Compound & Case & Functional & Remark & Result \\
\hline
clean Ge(001)-2×1 at an in-plane strain of −3.0% & reaction BH3(g) → BH2* + H* (dissociative adsorption) at the two atoms of one dimer (bare Ge and bare Ge), 2.41 nm² supercell & RPBE//r²SCAN+rVV10 & r2SCAN+rVV10 missed its lab check on barriers & barrier height referenced to the adsorbed state 0.20 eV; energy of the transition state above the separated reactants -0.64 eV \\
model SiOCH: methylated a-SiO$_2$, 2.8 Si-CH$_3$ nm⁻², 1.4 OH nm⁻² & reaction Hacac → acac* + H* (by O-H scission, opening one of the surface's Si-O bonds; Hacac = acetylacetone (enol)), surface cell area 1.45 nm² & ωB97M-V//r²SCAN+rVV10 & r2SCAN+rVV10 missed its lab check on barriers; a lower path may exist; one patch of a glass that a learned potential made; the slab may have a lower form & surface reaction barrier starting from the adsorbed state 1.67 eV; saddle-point energy relative to the isolated reactants 0.80 eV \\
monoclinic ZrO$_2$($\bar{1}$11), hydroxylated (4.5 bridging OH per nm²) & reaction Ru(tmm)(CO)3 → Ru(tmm)(CO)2* + CO (Ru(tmm)(CO)3 = tricarbonyl(trimethylenemethane)ruthenium), surface cell area 1.33 nm² & r²SCAN+rVV10 & this method missed its lab check on barriers & surface reaction barrier starting from the adsorbed state 1.48 eV; saddle-point energy relative to the isolated reactants 0.70 eV \\
amorphous InGaZnO$_4$ surface with an OH density of 6.9 nm⁻² & etch step *In + *OH + HF(g) + H2O(g) → *In-F + H2O(g) + H2O(g) (HF turning OH into H2O, with H2O as the proton's relay, with its F going to In), 1.16 nm² supercell & r²SCAN+rVV10 & not checked against measurements; a barrierless path may exist; a higher saddle may lie on the way; one patch of a glass that a learned potential made; the saddle covers only a later part of the step; the surface is metastable, as it has a lower form & E(TS) − E(adsorbed state) 0.15 eV; ΔE$_{TS}$ (relative to the separated reactants) -1.59 eV; overall activation energy with desorption included, taken as the largest climb from any state to a later one 1.33 eV \\
(100) surface of Si$_{0.5}$Ge$_{0.5}$ in the 2×1 reconstruction with one H at each end of every dimer & etch step H(g) → H (on the site's neighbour Si), with none of the surface's bonds parted (the first reaction of H• near the Si-Si back bond of (*Si)2SiH2; once the site has reacted with 1 H2), at a site with one Si that starts bonded to Si at 2.35, Si at 2.36, Si at 2.39 and Ge at 2.41 Å, 1.22 nm² cell & r²SCAN+rVV10 & this method missed its lab check on barriers; another bond may react more easily; no saddle was found; one random arrangement of the alloy; semilocal DFT tends to lower or remove radicals' barriers & E$_a$ from the start of the path 0.00 eV \\
clean tungsten (110) surface & reaction phenol → C6H5O* + H* (by C-H scission), surface cell area 1.13 nm² & RPBE//r²SCAN+rVV10 & r2SCAN+rVV10 missed its lab check on barriers & surface reaction barrier starting from the adsorbed state 0.92 eV; saddle-point energy relative to the isolated reactants 0.04 eV \\
clean ruthenium (0001) surface & reaction Ru(C6H6)(chd) → C12H13Ru* + H* (by C-H scission; Ru(C6H6)(chd) = (benzene)(1,3-cyclohexadiene)ruthenium), surface cell area 1.01 nm² & optB88-vdW//r²SCAN+rVV10 & r2SCAN+rVV10 missed its lab check on barriers; crowded by its periodic images; the adsorbed molecule has a nearly broken bond & surface reaction barrier starting from the adsorbed state 0.77 eV \\
adsorbate-free Al(111) & reaction SiMe3* → SiMe2* + Me* (further dissociation; following SiMe3(NMe2) → SiMe3* + NMe2*; the grafted Si is bonded to one Al of the surface), 1.10 nm² supercell & rev-vdW-DF2//r²SCAN+rVV10 & not checked against measurements & activation barrier relative to the start of the reaction pathway 1.16 eV; reverse activation energy 1.01 eV \\
otherwise clean Ge$_{0.875}$Sn$_{0.125}$(001)-(2×1) coherently strained to Ge (−1.9% strain) & reaction H* + H* → H2(g) (recombinative desorption) at neighbouring atoms of two dimers in one row (Ge-H and Ge-H), 2.56 nm² supercell & RPBE//r²SCAN+rVV10 & r2SCAN+rVV10 missed its lab check on barriers; a state with two lone dangling bonds may have a lower, spin-polarized form; one random arrangement of the alloy & forward activation energy 1.12 eV; barrier for the back reaction of the adsorbed products 0.56 eV \\
clean (100)-oriented TiN surface & reaction ZrCl4 → ZrCl3* + Cl*, surface cell area 1.16 nm² & RPBE//r²SCAN+rVV10 & r2SCAN+rVV10 missed its lab check on barriers & surface reaction barrier starting from the adsorbed state 1.33 eV; saddle-point energy relative to the isolated reactants -0.20 eV \\
clean (001) surface of C54-TiSi$_2$ & reaction MoCl5 → MoCl4* + Cl* at a full inhibitor layer of acetylacetone (enol) (bound by Hacac → C5H7O2* + H*; 2.6 per nm²), surface cell area 1.57 nm² & optB88-vdW//r²SCAN+rVV10 & not checked against measurements; an unconfirmed saddle; its electronic state is in doubt; the adsorbed precursor is ionized, so this holds only at about one per cell; the inhibitors move aside, over an unknown barrier; the slab has a lower form & surface reaction barrier starting from the adsorbed state -0.07 eV \\
clean copper (111) surface & reaction IiPr → C9H15N2* + H* (by C-H scission; IiPr = 1,3-diisopropylimidazol-2-ylidene), surface cell area 1.48 nm² & r²SCAN+rVV10 & this method missed its lab check on barriers & surface reaction barrier starting from the adsorbed state 1.36 eV; saddle-point energy relative to the isolated reactants -0.93 eV \\
otherwise Cl-terminated Si(001)-(2×1) & reaction Si2H6(g) → Si2H5* + H* (dissociative adsorption) at the two atoms of one dimer (bare Si and bare Si), 2.36 nm² supercell & rev-vdW-DF2//r²SCAN+rVV10 & r2SCAN+rVV10 missed its lab check on barriers & barrier height referenced to the adsorbed state 0.31 eV; energy of the transition state above the separated reactants -0.38 eV; reverse activation energy 1.87 eV \\
amorphous TiO$_2$ surface with an OH density of 4.1 nm⁻² & reaction O-H* + HfCpCl3 → O-HfCl3* + CpH (HfCpCl3 = trichloro(cyclopentadienyl)hafnium), surface cell area 1.46 nm² & HSE06-D3(BJ)//r²SCAN+rVV10 & r2SCAN+rVV10 missed its lab check on barriers; one patch of a glass that a learned potential made & surface reaction barrier starting from the adsorbed state 1.21 eV; saddle-point energy relative to the isolated reactants -0.81 eV \\
β-Si$_3$N$_4$(0001) at surface densities of 6.0 Cl nm⁻² and 6.0 NH nm⁻² & etch step (*N)2(*NH)SiCl + HF(g) + NH3(g) → (*N)2(*NH)SiF + HCl(g) + NH3(g) (HF replacing Cl, with NH3 as the proton's relay), cell area 1.50 nm² & HSE06-D3(BJ)//r²SCAN+rVV10 with a ωB97M-V cluster correction & r2SCAN+rVV10 missed its lab check on barriers; a higher saddle may lie on the way; the saddle covers only a later part of the step & E$_{act}$ (adsorbed reactants → TS) 0.89 eV; ΔE$_{TS}$ vs. isolated reactants 0.11 eV; effective barrier (largest energy rise from an earlier to a later state along the pathway, including desorption) 0.89 eV \\
Cu$_2$O(100) with a bridging OH density of 5.6 nm⁻², as a model of the native oxide on Cu & reaction C3H9Si* + H2O → C3H10OSi + H* at a full inhibitor layer of (dimethylamino)trimethylsilane (bound by SiMe3(NMe2) + H* → SiC3H9* + C2H7N; 2.8 per nm²), surface cell area 1.43 nm² & rev-vdW-DF2//r²SCAN+rVV10 & r2SCAN+rVV10 missed its lab check on layers' densities and losses & surface reaction barrier starting from the adsorbed state 1.21 eV; saddle-point energy relative to the isolated reactants 1.11 eV; energy of the adsorbed products relative to the separated reactants -0.33 eV; overall reaction energy, separated reactants to separated products 0.40 eV; energy of desorption of the volatile product 0.73 eV \\
otherwise clean Ge(001)-2×1 having one B atom as dimer partner of the first atom & reaction H* + H* → H2(g) (recombinative desorption) at neighbouring atoms of two dimers in one row (Ge-H and Ge-H), 2.56 nm² supercell & rev-vdW-DF2//r²SCAN+rVV10 & r2SCAN+rVV10 missed its lab check on barriers & forward activation energy 1.30 eV; barrier for the back reaction of the adsorbed products 0.67 eV \\
otherwise unpassivated Ge(001)-(2×1) & reaction SiH2Cl* → SiH2* + Cl* (decomposition of an adsorbed fragment; the group's Cl moves to a surface Ge atom that is three or more bonds from its site, and its Si atom bonds to a surface Ge atom that is two bonds from its site) at the two atoms of one dimer (Ge-SiH2Cl and Sn-Cl), 2.56 nm² supercell & rev-vdW-DF2//r²SCAN+rVV10 & r2SCAN+rVV10 missed its lab check on barriers; a higher saddle may lie on the way; a lower path may exist; a state with two lone dangling bonds may have a lower, spin-polarized form; other bonds change too & forward activation energy 1.05 eV; reverse activation energy 0.30 eV \\
amorphous MgSiO3 & reaction Si-O + NH3 → Si-NH2 + H-O of one molecule with one Si-O bond, at one 1.65 Å bond picked for a low transition state, with the attacked Si bonded to 4 O, and the leaving O to 1 Si and 2 Mg at angles of 93° and 113° to the bond & r²SCAN on r²SCAN+rVV10 geometries & barely checked against measurements; a learned potential made the glass; other bonds change too; probably about 0.2 eV too low, to judge by coupled cluster on molecules; the search is unsure in glasses with a metal; the highest of 2 saddles; includes the molecule's move from another atom, where it may react more easily & activation energy relative to the molecule's lowest-energy state next to the bond 1.93 eV \\
adsorbate-free GaAs(001)-β2(2×4) & reaction 2 P (top layer) → P2(g) + a dimer vacancy (desorption of a group V dimer) at the two atoms of one dimer (bare P and bare P), outermost-layer dimer, 2.55 nm² slab cell & rev-vdW-DF2//r²SCAN+rVV10 & not checked against measurements; a lower path may exist; no saddle was found & forward activation energy 2.72 eV \\
amorphous Ta2O5 with 4.7 OH per nm² & reaction O-H* + RuCpEt(CO)2 → O-Ru(C5H5)(CO)2* + C2H6 (RuCpEt(CO)2 = dicarbonyl(cyclopentadienyl)(ethyl)ruthenium), 1.27 nm² cell & optB88-vdW//r²SCAN+rVV10 & r2SCAN+rVV10 missed its lab check on barriers; one patch of a glass that a learned potential made; the slab has a lower form & surface reaction barrier starting from the adsorbed state 1.11 eV; saddle-point energy relative to the isolated reactants -0.19 eV \\
amorphous Na2Si2O5 & reaction Na-O + H2O → Na-OH + H-O of one molecule with one Na-O bond, at the bond with the lowest transition state found & r²SCAN+rVV10 & barely checked against measurements; a learned potential made the glass; probably about 0.2 eV too low, to judge by coupled cluster on molecules; the search is unsure in glasses with a metal; not counting bonds whose product is barely a minimum & activation energy relative to the molecule's lowest-energy state next to the bond 0.53 eV \\
amorphous HfO$_2$ surface with an OH density of 6.7 nm⁻² & reaction butanal → C4H7O* + H* (as an enolate), surface cell area 1.19 nm² & ωB97M-V//r²SCAN+rVV10 & r2SCAN+rVV10 missed its lab check on barriers; one patch of a glass that a learned potential made & surface reaction barrier starting from the adsorbed state 1.20 eV; saddle-point energy relative to the isolated reactants -0.08 eV \\
bare MgO(100) & etch step *OH + *OH → *O + H2O(g) (H2O forming from OH and a neighbouring OH; once the site has reacted with 2 HCl), 1.41 nm² cell & RPBE//r²SCAN+rVV10 & not checked against measurements; a higher saddle may lie on the way; the initial surface may have a lower form; the saddle covers only a later part of the step & reaction barrier height 1.88 eV \\